Calculated properties

formula; system; functional; remark; result
V_O near the HfO2/Ge(001) interface; 1.1 Å into the amorphous HfO2 from interface 2, the lower (001) face of Ge against HfO2, at a site bonded to 1 Ge + 1 Hf; HSE06; one site in one model; "total spin magnetization in charge state 0 0.00 Bohr magnetons; shortest Ge-Hf distance across the vacancy in charge state 0 3.08 angstrom"
amorphous In-Ga-Zn oxide (In:Ga:Zn = 5:1:6); "O atom (bonded to 4 Zn; 2.85 Å from the defect) at two interstitial H from a split H2 (charge 0; as one H on metal and a hydroxyl; the metals nearest to either H are Zn at 1.7 Å, Zn at 1.8 Å, In at 2.7 Å, Zn at 2.7 Å and Zn at 2.7 Å)"; r2SCAN; "such values missed their lab check; a learned potential made the glass"; "NQCC C_Q for ¹⁷O 1.92 MHz; asymmetry η_Q of the quadrupole coupling tensor 0.89"